Calculated properties

DFT (r2SCAN) gives a neutral Rh vacancy (next to 6 Rh and 8 Sc) in Sc4Rh5In [P4/mmm] (40-atom cell) a mean outward shift of the defect site's first shell of neighbours of 0.000 Å and a largest shift of a host atom of 0.049 Å.
DFT (r2SCAN) gives a neutral Ga antisite on the Mn site in Mn2IrCo2PtGa2 [P-4m2, tetragonal] (32-atom cell) a mean outward shift of the defect site's first shell of neighbours of -0.024 Å and a largest shift of a host atom of 0.039 Å.
DFT (r2SCAN) predicts that a neutral In-on-Al antisite in CaInAlS4 [Cmcm] (28-atom cell) has a mean outward shift of the defect site's first shell of neighbours of 0.184 Å and a largest shift of a host atom of 0.226 Å.
DFT (r2SCAN) predicts that a neutral Al antisite on the Hf site in ordered HfGa0.5Al1.5 [R-3m, rhombohedral] (24-atom cell) has a mean outward shift of the defect site's first shell of neighbours of 0.007 Å and a largest shift of a host atom of 0.071 Å.
DFT (r2SCAN) gives a neutral La vacancy (14-fold site) in La2O [P4/mmm] (24-atom cell) a mean outward shift of the defect site's first shell of neighbours of 0.166 Å and a largest shift of a host atom of 0.166 Å.
DFT (r2SCAN) gives a neutral Y antisite on the Sc site in YScAgCu [P4mm, tetragonal] (32-atom cell) a mean outward shift of the defect site's first shell of neighbours of 0.093 Å and a largest shift of a host atom of 0.134 Å.
DFT (r2SCAN) predicts that a neutral W antisite on the Ge site in W3Ge [Pm-3n, cubic] (32-atom cell) has a mean outward shift of the defect site's first shell of neighbours of 0.018 Å and a largest shift of a host atom of 0.028 Å.
DFT (r2SCAN) predicts that a neutral Mn vacancy in ScMnAsO [P4/nmm] (32-atom cell) has a mean outward shift of the defect site's first shell of neighbours of -0.108 Å and a largest shift of a host atom of 0.295 Å.
DFT (r2SCAN) gives a neutral Ru vacancy defect in HfRu2FeC [P4/mmm, tetragonal] (30-atom cell) a mean outward shift of the defect site's first shell of neighbours of -0.244 Å and a largest shift of a host atom of 0.246 Å.
DFT (r2SCAN) predicts that a neutral Sb vacancy defect (site 2 of 2) in Ga7P3As2Sb2 [P1, triclinic] (28-atom cell) has a mean outward shift of the defect site's first shell of neighbours of -0.246 Å and a largest shift of a host atom of 0.746 Å.
DFT-PBEsol gives a neutral Fe vacancy defect (9-fold site) in Ce2Fe12Co5 [R-3m, rhombohedral] (38-atom cell) (remark: doubtful) a mean outward shift of the defect site's first shell of neighbours of -0.012 Å and a largest shift of a host atom of 0.125 Å.
hybrid DFT (HSE06) gives a neutral N vacancy in InAl2BN4 [P-42m] (32-atom cell) (remark: doubtful: the result may have an error that comes from the set-up or the analysis) a mean outward shift of the defect site's first shell of neighbours of 0.326 Å.
DFT (r2SCAN) predicts that a neutral Zn vacancy defect in IrRh6Zn [P4/mmm, tetragonal] (32-atom cell) has a mean outward shift of the defect site's first shell of neighbours of -0.029 Å and a largest shift of a host atom of 0.029 Å.
hybrid DFT (HSE06) predicts that a neutral vanadium vacancy defect in scandium vanadate [P2/c, monoclinic] (48-atom cell) has a mean outward shift of the defect site's first shell of neighbours of 0.072 Å and a largest shift of a host atom of 0.287 Å.
DFT (r2SCAN) predicts that a neutral Cu vacancy defect (9-fold site) in TiCu2Al3 [Pm, monoclinic] (24-atom cell) has a mean outward shift of the defect site's first shell of neighbours of -0.046 Å and a largest shift of a host atom of 0.092 Å.
DFT (r2SCAN) predicts that a neutral Fe-on-Cr antisite in CrFe2GaC [P4/mmm] (30-atom cell) has a mean outward shift of the defect site's first shell of neighbours of -0.062 Å and a largest shift of a host atom of 0.080 Å.
DFT (r2SCAN) predicts that a neutral O vacancy defect in La4Cu4O4SSe3 [P4mm, tetragonal] (32-atom cell) has a mean outward shift of the defect site's first shell of neighbours of 0.061 Å and a largest shift of a host atom of 0.067 Å.
r2SCAN+rVV10 gives a neutral F vacancy defect (site 2 of 2) in PdO2F2 [P-1, triclinic] (30-atom cell) a mean outward shift of the defect site's first shell of neighbours of -0.040 Å and a largest shift of a host atom of 0.169 Å.
DFT (r2SCAN) predicts that a neutral vanadium antisite on the Zn site in VZn3Ga3 [R-3m, rhombohedral] (28-atom cell) (remark: doubtful) has a mean outward shift of the defect site's first shell of neighbours of -0.003 Å and a largest shift of a host atom of 0.054 Å.
DFT (r2SCAN) predicts that a neutral S antisite on the As site in Sn4AsSeS2 [P2/m, monoclinic] (32-atom cell) has a mean outward shift of the defect site's first shell of neighbours of 0.038 Å and a largest shift of a host atom of 0.167 Å.
DFT (r2SCAN) predicts that a neutral Sb antisite on the P site in ordered AlP0.5As0.25Sb0.25 [Amm2, orthorhombic] (48-atom cell) has a mean outward shift of the defect site's first shell of neighbours of 0.211 Å and a largest shift of a host atom of 0.220 Å.
DFT (r2SCAN) gives a neutral Ge vacancy defect (site 2 of 7) in Sn5Si2Ge7 [R3m, rhombohedral] (42-atom cell) (remark: doubtful: a label or description may not fit the structure that was computed) a mean outward shift of the defect site's first shell of neighbours of -0.612 Å.
DFT (r2SCAN) gives a neutral Ti antisite on the Fe site in Ti2FeRh2CuAl2 [P-4m2, tetragonal] (32-atom cell) (remark: doubtful) a mean outward shift of the defect site's first shell of neighbours of 0.064 Å and a largest shift of a host atom of 0.073 Å.
DFT (r2SCAN) gives a neutral Ag vacancy defect in Mg6Ag2Ga [P-3m1, trigonal] (36-atom cell) a mean outward shift of the defect site's first shell of neighbours of -0.020 Å and a largest shift of a host atom of 0.305 Å.
DFT (r2SCAN) predicts that a neutral C vacancy defect in HfZr3CN3 [P4mm, tetragonal] (32-atom cell) has a mean outward shift of the defect site's first shell of neighbours of 0.057 Å and a largest shift of a host atom of 0.096 Å.
DFT (r2SCAN) predicts that a neutral Ca antisite on the Al site in CaAlF6 [Fm-3m, cubic] (32-atom cell) has a mean outward shift of the defect site's first shell of neighbours of 0.242 Å and a largest shift of a host atom of 0.242 Å.
DFT (r2SCAN) gives a neutral Nb antisite on the Ta site (site 1 of 3) in Ta5NbMo6 [Immm, orthorhombic] (24-atom cell) a mean outward shift of the defect site's first shell of neighbours of -0.003 Å and a largest shift of a host atom of 0.008 Å.
DFT (r2SCAN) gives a neutral P vacancy defect (site 2 of 2) in In8N3P2As3 [Pm, monoclinic] (32-atom cell) a mean outward shift of the defect site's first shell of neighbours of -0.058 Å and a largest shift of a host atom of 0.672 Å.
DFT (r2SCAN) predicts that a neutral Se vacancy defect in BaIn2S2Se2 [Cccm, orthorhombic] (28-atom cell) has a mean outward shift of the defect site's first shell of neighbours of -0.238 Å and a largest shift of a host atom of 0.244 Å.
DFT (r2SCAN) gives a neutral Cr-on-Ni antisite (site 3 of 4) in CrNi9Cu2 [P4/mmm] (48-atom cell) a mean outward shift of the defect site's first shell of neighbours of 0.024 Å and a largest shift of a host atom of 0.028 Å.
DFT (r2SCAN) predicts that a neutral Ni vacancy (9-fold site) in Sc3Ni2In4 [P-6] (27-atom cell) has a mean outward shift of the defect site's first shell of neighbours of -0.003 Å and a largest shift of a host atom of 0.063 Å.
DFT (r2SCAN) gives a neutral Pd vacancy (next to 12 Au) in Pd3Au7 [C2/m] (30-atom cell) a mean outward shift of the defect site's first shell of neighbours of -0.032 Å and a largest shift of a host atom of 0.045 Å.